Formula & Space group & Case & Theory & Result & measured \\
\hline
trigonal SnSe & P3m1 & (0001) biaxial strain, ε = -1.2% & r²SCAN+rVV10 & lattice constant a 3.874 Å; lattice constant c 4.656 Å; density 5.425 g/cm³; mean distance to the nearest neighbour 2.731 Å; shortest distance from Sn to its first shell of neighbours 2.731 Å; longest distance from Sn to its first shell of neighbours 2.731 Å & unstrained SnSe (Pnma): density 6.179 g/cm³ (273 K) \\
CaAuCu4 & F-43m & - & PET-MAD-S 1.6 (machine-learned potential) & longitudinal speed of sound in a polycrystal 3.871 km/s; transverse speed of sound in a polycrystal 2.029 km/s; elastic Debye temperature 275.1 K & - \\